{"compound": "pair of neutral As and W atoms in vacuum", "system": "lowest-lying state found, central collision (b = 0), energy in the centre-of-mass frame", "method": "scalar-relativistic ωB97M-V", "remark": "not checked against measurements; lacks spin-orbit coupling, which matters here", "closest-approach distance at 1 eV [Å]": 1.804, "closest-approach distance at 3 eV [Å]": 1.738, "closest-approach distance at 10 eV [Å]": 1.600, "closest-approach distance at 30 eV [Å]": 1.403, "closest-approach distance at 100 eV [Å]": 1.138}
{"compound": "hcp-Ti(0001)/bcc-Mo(110) interface", "system": "stacking listed from the bottom, 14:15 coincidence supercell, up to 0.7% strain, close-packed rows aligned", "method": "LDA + Landauer transport", "remark": "the same calculation in r2SCAN missed its lab check; an idealized interface; may not be converged; its magnetic state is unsure", "specific resistance, ↑ spin channel only [fΩ m²]": 4.66, "specific resistance of the spin-down channel [fΩ m²]": 4.66}
{"compound": "splitting of Al(C₂H₅)₃I* into Al(C₂H₅)₂I* and C₂H₅* on the Al₃Ta(110) surface with aluminum as the outermost layer", "method": "r2SCAN+rVV10//rev-vdW-DF2", "remark": "this method puts whole depositions too far uphill", "reaction energy for separately adsorbed reactants and products [eV]": -0.73}
{"compound": "low-density amorphous InGaZnO₄ (mass density 5.53 g/cm³) containing an H_i defect", "system": "total charge -1, hydroxyl O with neighbours Ga (1.89 Å) and In (2.16 Å), 1.62 Å between H and the next O", "method": "r²SCAN", "remark": "a learned potential made the glass; this method's wavenumbers just missed their lab check", "ω(O-H), harmonic stretch [cm⁻¹]": 2831, "length of the O–H bond [Å]": 1.010, "Bader charge of H [e]": 0.63}
{"compound": "Si(111):H with one H per top Si", "system": "etch step (*Si)SiH2Cl + HF(g) → *SiH + SiH2ClF(g) (HF breaking the last Si-Si back bond), A = 1.15 nm² per surface cell", "method": "RPBE//r2SCAN+rVV10", "remark": "r2SCAN+rVV10 missed its lab check on barriers", "intrinsic activation energy (relative to the adsorbed reactant) [eV]": 1.62, "energy of the TS referenced to the separated reactants [eV]": 1.56, "reverse barrier from the adsorbed products [eV]": 2.67}
{"compound": "pristine ruthenium (0001) substrate", "system": "O atom (bonded to Mo, and to Ru of the surface; one of 2 alike) of intact adsorbed MoO2Cl2, surface coverage 0.99 nm⁻²", "method": "r2SCAN ΔSCF on r2SCAN+rVV10 geometries", "remark": "not checked against measurements; partly dissociated, with a bond stretched by over 18%; at best metastable, as a reacted form is lower", "chemical shift of the oxygen 1s binding energy relative to oxygen bonded to molybdenum in MoO₂Cl₂ vapour, corrected by adding the work function of the adsorbate-free surface [eV]": -3.55, "O 1s BE shift, initial-state part (adsorbate-free surface WF added, reference: O bonded to Mo in gas-phase MoO₂Cl₂) [eV]": -0.53, "final-state contribution to the O 1s core-level shift relative to O bonded to Mo in gas-phase MoO₂Cl₂, with the work function of the adsorbate-free surface added [eV]": -3.02}
{"compound": "H⁺ fragment ion production via e⁻ + BH₃(CO) → BH₂(CO) + H⁺ + 2e⁻ in the gas phase", "method": "B2GP-PLYP-D3(BJ)//ωB97X-D3(BJ)", "remark": "not checked against measurements", "thermochemical threshold at 0 K [eV]": 16.80}
{"compound": "fifth intermediate in the aqueous cleavage of the Si-O bond of SiF3-OSiH3 (a cluster model of SiO2) by water (helped by F⁻)", "system": "3 further explicit waters, etchant at 1 mol/L, associative path; at this point: adduct", "method": "B3LYP-D4/C-PCM", "Si–O(leaving group) distance [Å]": 1.913}
{"compound": "reaction MoCp(CO)2(NO)(g) + 4/9 (CH3)2NNH2(g) → Mo(s) + 5/6 CpH(g) + 4/9 CH3NCH2(g) + 3/2 CO2(g) + 4/3 HCN(g) + 1/18 N2(g)", "method": "rev-vdW-DF2", "remark": "this method missed its lab check, putting depositions too far uphill", "ΔE_el for the reaction [eV]": 0.45, "Gibbs free energy of reaction at 200 °C and 1 bar partial pressure of each gas [eV]": -1.59, "Gibbs free energy of reaction at 300 °C and 1 bar partial pressure of each gas [eV]": -1.97, "Gibbs free energy of reaction at 400 °C and 1 bar partial pressure of each gas [eV]": -2.36}
{"compound": "Mo₃Si", "space_group": "No. 223", "system": "off-center B on Mo's site", "method": "RPBE", "remark": "not checked against measurements", "defect formation energy relative to the lowest-energy B site at the Mo-rich limit where a native defect becomes spontaneous [eV]": 2.57, "defect formation energy relative to the lowest-energy B site at the Si-rich limit where a native defect becomes spontaneous [eV]": 0.00, "defect formation energy relative to the lowest-energy B site, with chemical potentials halfway between their extremes [eV]": 0.83}
{"compound": "PdAl", "space_group": "P213", "method": "RPBE", "remark": "not checked against measurements", "Drude plasma frequency squared, (ħω_p,D)² [eV²]": 17.6}
{"compound": "gaseous InCl2(OEt)", "system": "name: dichloro(ethoxo)indium", "method": "ωB97X-D3(BJ)", "Hirshfeld charge on In [e]": 0.72, "min. signed Hirshfeld charge on one Cl atom [e]": -0.24, "most positive Cl net atomic charge by Hirshfeld partitioning [e]": -0.23, "Hirshfeld partial charge of the ethoxo group [e]": -0.25}
{"compound": "(101) face of alpha-cristobalite SiO₂ carrying 4.9 hydroxyls per square nanometre as single silanols", "system": "intact adsorbed MeOH, surface coverage 0.61 nm⁻²", "method": "r2SCAN on r2SCAN+rVV10 geometries", "vacuum level with the adsorbate relative to that of the adsorbate-free surface [eV]": -0.38}
{"compound": "Ge(GeH₃)₂(SiH₃)-H + CH3CO3H reaction in water (Ge-H bond oxidation, SiGe cluster model)", "system": "3 additional explicit water molecules, 1 M etchant, single-step oxidation", "method": "PBE0-D3(BJ)/SMD//B3LYP-D4", "remark": "this method missed its lab check", "reactant-complex free energy at 25 °C, referenced to the free reactants [kJ mol⁻¹]": 21.3, "ΔG‡ relative to separated reactants (Ge-O and H-O forming, Ge-H and O-O breaking, 25 °C) [kJ mol⁻¹]": 92.2, "ΔG(separated reactants → product complex) at 25 °C [kJ mol⁻¹]": -332.3}
{"compound": "amorphous Si3N4 with 4.3 NH2 and 4.3 NH per nm², carrying the product of RuO4 → RuO4* (with new covalent bonds)", "system": "reaction RuO2(μ-O)2* + H2 → (RuO2(μ-O)2·H2)* (with its H-H bond parted), 1.16 nm² periodic slab, gas held at 10 Pa", "method": "transition-state theory on rev-vdW-DF2//r2SCAN+rVV10", "remark": "not checked against measurements; a spin crossing wasn't calculated; its edge-sharing tetrahedra may be unusually reactive; one patch of a glass that a learned potential made; the precursor's own reaction is doubtful; the slab has a lower form", "log10(r_net / s⁻¹) per site at 150 °C, competing reactions neglected": -3.4, "log10(r_net / s⁻¹) per site at 250 °C, competing reactions neglected": -2.3, "log10(r_net / s⁻¹) per site at 350 °C, competing reactions neglected": -1.5, "log10(r_net / s⁻¹) per site at 450 °C, competing reactions neglected": -1.0}
{"compound": "rutile TiO₂ with 1 Ti replaced by Si in a supercell of 8 formula units", "system": "(101) epitaxy on MoO₂, misfit fully accommodated elastically, film symmetry P1", "method": "r2SCAN+rVV10", "remark": "not checked against measurements", "O-projected weight of the valence band edge": 0.95, "Ti-projected weight of the valence band edge": 0.05, "Ti weight at the conduction band minimum (CBM)": 0.95, "O weight at the conduction band minimum (CBM)": 0.05}
{"compound": "bare TiN(100) slab", "system": "reaction [C4H9O3P]H* + MoF6 → [C4H9O3P]MoF5* + HF at a full inhibitor layer of butylphosphonic acid (bound by BuPO3H2 → PC4H10O3* + ½ H2; 5.6 per nm²), less one molecule per cell,, 1.78 nm² periodic slab, gas held at 10 Pa", "method": "transition-state theory on rev-vdW-DF2//r2SCAN+rVV10", "remark": "not checked against measurements; from a constrained structure, not a true saddle; other bonds change too; the adsorbed precursor is ionized, so this holds only at about one per cell; the top may be a constrained point on the way into the layer; with estimated vibrations", "log10(r_net / s⁻¹) per site at 250 °C, competing reactions neglected": 4.2, "log10(r_net / s⁻¹) per site at 400 °C, competing reactions neglected": 4.1, "log10(r_net / s⁻¹) per site at 550 °C, competing reactions neglected": 4.1}
{"compound": "pair of neutral C and Ti atoms in vacuum", "system": "lowest-lying state found, central collision (b = 0), energy in the centre-of-mass frame", "method": "scalar-relativistic PBE0", "remark": "not checked against measurements", "closest-approach distance at 1000 eV [Å]": 0.3261, "closest-approach distance at 3000 eV [Å]": 0.1984}
{"compound": "gaseous Zn(C11H25NPSe)2 (C11H25NPSe has SMILES CC(C)N=P([Se-])(C(C)(C)C)C(C)(C)C)", "system": "from the crystal with space group P21", "method": "rev-vdW-DF2", "dipole moment magnitude [D]": 2.74, "lowest harmonic wavenumber [cm⁻¹]": 22, "Zn-Se bond length (avg.) [Å]": 2.557, "Zn-N bond length (avg.) [Å]": 1.990}
{"compound": "fourth transition state in the aqueous cleavage of the Si-N bond of Si(NH2)2F-NHSiH3 (a cluster model of silicon nitride) by acid hydrolysis with H3O⁺", "system": "1 further explicit water, etchant at 1 mol/L, associative path; at this point: Si-N breaks", "method": "ωB97M-V/SMD//B3LYP-D4", "Wiberg index of the scissile Si–N bond to the leaving group": 0.06, "IAO partial charge of the central Si [e]": 1.91, "IAO charge on the leaving N [e]": -1.02}
{"compound": "SiCl₂I₂(ads) → SiClI₂(ads) + Cl(ads) on hexagonal MoSi₂(10-11) (Si termination)", "method": "rev-vdW-DF2", "remark": "an earlier saddle may be higher", "transition-state Cl–Si bond length for the bond being broken [Å]": 3.07, "transition-state imaginary-mode wavenumber with immobile slab atoms, sign dropped [cm⁻¹]": 46, "net QTAIM charge on the adsorbate in the transition state [e]": -0.94, "ΔZPE‡ (forward) [eV]": -0.05}
{"compound": "unsupported (010) nanosheet comprising 6 cationic layers of m-ZrO₂ (P21/c)", "system": "clean film held at -1.5% biaxial lattice strain", "method": "PBEsol on r2SCAN+rVV10 geometries", "remark": "not checked against measurements", "γ_surf (mean of both faces, relative to the equally strained crystal) [J m-2]": 1.3, "energy with respect to strain-free monoclinic bulk (P21/c) [meV per cation]": 362.0, "bulk energy change from the unstrained monoclinic (P21/c) phase to the parent crystal at the slab's strain [meV per cation]": 9.0, "absolute vacuum-level difference between the two surfaces [eV]": 0.00}
{"compound": "Pca2_1 HfO₂:(La,Si) with 6.25% La and 3.12% Si on the cation sublattice and 1.56% charge-compensating V_O on the O sublattice", "system": "zero pressure, one Hf₂₉La₂SiO₆₃ SQS", "method": "r2SCAN+rVV10", "remark": "not checked against measurements; a more distorted form of the stress-free polar phase is lower", "unit-cell edge length a [Å]": 5.268, "unit-cell parameter b [Å]": 5.061, "c-axis lattice constant [Å]": 5.087}
{"compound": "gas-phase reaction Al(N(CH3)2)(C2H5)2 → Al(N(CH3)2)(C2H5) + C2H5", "method": "optB88-vdW//PBE0-D3(BJ)", "remark": "not checked against measurements", "reaction enthalpy Δ_rH at T = 298 K [kJ mol⁻¹]": 299.0}